First-principles data

r2SCAN run on Ga-Zn-O in the amorphous phase (Ga:Zn at. ratio 5:1), Ga atom (bonded to 4 O; 2.71 Å from the defect) at an O vacancy holding two H (charge 0; as two H on metals; the missing O was bonded to 3 Ga; nearest metals Ga at 1.7 Å, Ga at 1.9 Å, Ga at 2.1 Å, Zn at 2.9 Å and Ga at 3.0 Å) (remark: such values missed their lab check; a learned potential made the glass) finished: quadrupole coupling C_Q of ⁷¹Ga = -8.8 MHz, field-gradient asymmetry η = 0.67
HSE06 on r²SCAN geometries run on In-Ga-O in the amorphous phase (In:Ga at. ratio 1:5), Ga atom (bonded to 4 O; 3.19 Å from the defect) at an O vacancy holding one H (charge -1; as H on metal; the missing O was bonded to 4 Ga; nearest metals Ga at 1.4 Å, Ga at 1.8 Å, Ga at 2.3 Å, Ga at 2.5 Å and Ga at 3.3 Å) (remark: such values missed their lab check; a learned potential made the glass; it may ionize in a larger cell; metals trap two of the electrons, and in HSE06 such forms are almost never as stable as charge +1) finished: quadrupole coupling C_Q of ⁷¹Ga = 21.2 MHz
r2SCAN run on amorphous 1:2:1 indium-gallium-zinc oxide, Ga atom (bonded to 4 O at 1.80 to 1.94 Å), quenched sample no. 6, free of defects (remark: such values missed their lab check; a learned potential made the glass) finished: quadrupole coupling C_Q of ⁷¹Ga = -21.5 MHz, field-gradient asymmetry η = 0.87
LAK on r²SCAN geometries run on InGaZnO4 quenched into the amorphous state at 3 K ps⁻¹, Ga atom (bonded to 4 O; 3.54 Å from the defect) at an O vacancy holding one H (charge +1; as H on metal; the missing O was bonded to 1 In, 1 Ga and 1 Zn; nearest metals Ga at 1.9 Å, Zn at 1.9 Å, In at 2.2 Å, Ga at 3.5 Å and Ga at 3.5 Å) (remark: such values missed their lab check; a learned potential made the glass) finished: quadrupole coupling C_Q of ⁷¹Ga = 14.5 MHz
LAK on r²SCAN geometries run on amorphous In-Ga-Zn oxide (In:Ga:Zn = 1:3:2), Ga atom (bonded to 4 O; 3.70 Å from the defect) at an O vacancy (charge +2; the missing O was bonded to 1 In, 1 Ga and 2 Zn; nearest metals Ga at 1.9 Å, Zn at 2.3 Å, Zn at 2.3 Å, In at 2.8 Å and Zn at 3.4 Å) (remark: such values missed their lab check; a learned potential made the glass) finished: quadrupole coupling C_Q of ⁷¹Ga = 23.5 MHz
HSE06 on r²SCAN geometries run on amorphous 2:3:1 indium-gallium-zinc oxide, Ga atom (bonded to 4 O; 3.19 Å from the defect) at interstitial H (charge -1; as H on metal; nearest metals Zn at 1.6 Å, Ga at 1.7 Å, Ga at 3.2 Å, Ga at 3.5 Å and Zn at 3.6 Å) (remark: such values missed their lab check; a learned potential made the glass; usually not the lowest form at this charge; the sign means little, as η is near 1) finished: quadrupole coupling C_Q of ⁷¹Ga = -27.0 MHz
LAK on r²SCAN geometries run on amorphous 1:3:6 indium-gallium-zinc oxide, Ga atom (with a share of the trapped electrons; neighbours O at 1.87, 1.99, 2.00 and 2.07 Å; nearest metal Ga at 2.47 Å; 2.6 Å from the defect) at interstitial H (charge -1; as a hydroxyl; nearest metals Zn at 2.4 Å, In at 2.6 Å, Ga at 2.6 Å, Ga at 2.6 Å and Zn at 2.7 Å) (remark: such values missed their lab check; a learned potential made the glass; metals trap two of the electrons, and in HSE06 such forms are almost never as stable as charge +1) finished: quadrupole coupling C_Q of ⁷¹Ga = -21.0 MHz, field-gradient asymmetry η = 0.68
HSE06 on r²SCAN geometries run on amorphous Ga2O3, Ga atom (bonded to 5 O at 1.86 to 2.01 Å), defect-free, quenched sample 8 (remark: such values missed their lab check; a learned potential made the glass) finished: quadrupole coupling C_Q of ⁷¹Ga = 11.0 MHz
LAK on r²SCAN geometries run on Ga-Zn-O in the amorphous phase (Ga:Zn at. ratio 1:1), Ga atom (with a share of the trapped electrons; neighbours O at 1.85, 1.86 and 2.13 Å; nearest metal Ga at 2.41 Å; 2.76 Å from the defect) at interstitial H (charge -1; as a hydroxyl; nearest metals Zn at 2.2 Å, Zn at 2.5 Å, Ga at 2.7 Å, Ga at 2.8 Å and Ga at 3.0 Å) (remark: such values missed their lab check; a learned potential made the glass; metals trap two of the electrons) finished: quadrupole coupling C_Q of ⁷¹Ga = 35.6 MHz, field-gradient asymmetry η = 0.73
LAK on r²SCAN geometries run on amorphous 1:4:1 indium-gallium-zinc oxide, Ga atom (bonded to 4 O; 3.98 Å from the defect) at an O vacancy holding one H (charge +1; as H on metal; the missing O was bonded to 1 In and 2 Ga; nearest metals Ga at 2.0 Å, In at 2.1 Å, Ga at 2.2 Å, Ga at 3.1 Å and In at 3.6 Å) (remark: such values missed their lab check; a learned potential made the glass) finished: quadrupole coupling C_Q of ⁷¹Ga = -9.5 MHz
LAK on r²SCAN geometries run on Ga-Zn-O in the amorphous phase (Ga:Zn at. ratio 2:1), Ga atom (bonded to 4 O; 3.80 Å from the defect) at interstitial H (charge -1; as H on metal; nearest metals Zn at 1.6 Å, Ga at 1.9 Å, Ga at 2.9 Å, Ga at 2.9 Å and Ga at 3.0 Å) (remark: such values missed their lab check; a learned potential made the glass; usually not the lowest form at this charge) finished: quadrupole coupling C_Q of ⁷¹Ga = 17.7 MHz
LAK on r²SCAN geometries run on amorphous 3:2:1 indium-gallium-zinc oxide, Ga atom (bonded to 4 O; 3.17 Å from the defect) at interstitial H (charge -1; as H on metal; nearest metals In at 1.8 Å, In at 1.9 Å, Zn at 3.0 Å, In at 3.2 Å and Ga at 3.2 Å) (remark: such values missed their lab check; a learned potential made the glass; usually not the lowest form at this charge; includes a lasting rearrangement of the glass) finished: quadrupole coupling C_Q of ⁷¹Ga = -16.3 MHz
r2SCAN run on amorphous In-Ga oxide (In:Ga = 1:1), Ga atom (with a share of the trapped electrons; neighbours O at 1.84, 1.92 and 1.96 Å; nearest metal In at 2.62 Å; 1.5 Å from the defect) at an O vacancy holding one H (charge -1; as H on metal; the missing O was bonded to 2 In and 1 Ga; nearest metals Ga at 1.5 Å, In at 1.8 Å, In at 2.3 Å, Ga at 3.0 Å and Ga at 3.3 Å) (remark: such values missed their lab check; a learned potential made the glass; it may ionize in a larger cell; metals trap two of the electrons, and in HSE06 such forms are almost never as stable as charge +1) finished: quadrupole coupling C_Q of ⁷¹Ga = -19.5 MHz, field-gradient asymmetry η = 0.20
LAK on r²SCAN geometries run on In-Ga-O in the amorphous phase (In:Ga at. ratio 3:1), Ga atom (bonded to 5 O; 3.98 Å from the defect) at an O vacancy holding one H (charge +1; as H on metal; the missing O was bonded to 3 In and 1 Ga; nearest metals In at 2.1 Å, In at 2.1 Å, Ga at 2.4 Å, In at 2.6 Å and In at 3.6 Å) (remark: such values missed their lab check; a learned potential made the glass; the sign means little, as η is near 1) finished: quadrupole coupling C_Q of ⁷¹Ga = 13.8 MHz
HSE06 on r²SCAN geometries run on In-Ga-O in the amorphous phase (In:Ga at. ratio 2:1), Ga atom (neighbours O at 1.83, 1.86 and 1.91 Å; H at 1.53 Å; nearest metal In at 3.01 Å; 1.53 Å from the defect) at an O vacancy holding two H (charge 0; as two H on metals; the missing O was bonded to 2 In and 2 Ga; nearest metals In at 1.9 Å, Ga at 2.1 Å, In at 2.1 Å, Ga at 2.9 Å and Ga at 3.4 Å) (remark: such values missed their lab check; a learned potential made the glass; includes a lasting rearrangement of the glass) finished: quadrupole coupling C_Q of ⁷¹Ga = 24.0 MHz, field-gradient asymmetry η = 0.59
LAK on r²SCAN geometries run on Ga-Zn-O in the amorphous phase (Ga:Zn at. ratio 1:2), Ga atom (bonded to 4 O; 3.35 Å from the defect) at an O vacancy (charge +2; the missing O was bonded to 2 Ga and 1 Zn; nearest metals Zn at 2.8 Å, Ga at 2.9 Å, Ga at 3.0 Å, Zn at 3.0 Å and Ga at 3.3 Å) (remark: such values missed their lab check; a learned potential made the glass; includes a lasting rearrangement of the glass) finished: quadrupole coupling C_Q of ⁷¹Ga = 14.6 MHz
HSE06 on r²SCAN geometries run on In-Ga-O in the amorphous phase (In:Ga at. ratio 1:2), Ga atom (bonded to 4 O; 2.70 Å from the defect) at interstitial H (charge +1; as a hydroxyl; nearest metals Ga at 2.5 Å, Ga at 2.7 Å, Ga at 2.7 Å, In at 2.7 Å and Ga at 3.3 Å) (remark: such values missed their lab check; a learned potential made the glass) finished: quadrupole coupling C_Q of ⁷¹Ga = 14.2 MHz
HSE06 on r²SCAN geometries run on amorphous 2:1:2 indium-gallium-zinc oxide, Ga atom (bonded to 4 O; 3.41 Å from the defect) at interstitial H (charge -1; as H on metal; nearest metals Zn at 1.6 Å, In at 1.9 Å, Ga at 3.4 Å, Zn at 3.5 Å and Zn at 3.5 Å) (remark: such values missed their lab check; a learned potential made the glass; usually not the lowest form at this charge; the sign means little, as η is near 1) finished: quadrupole coupling C_Q of ⁷¹Ga = 7.4 MHz
r2SCAN run on amorphous 4:1:1 indium-gallium-zinc oxide, Ga atom (bonded to 5 O at 1.83 to 2.14 Å), quenched sample no. 7, free of defects (remark: such values missed their lab check; a learned potential made the glass) finished: quadrupole coupling C_Q of ⁷¹Ga = -15.1 MHz, field-gradient asymmetry η = 0.29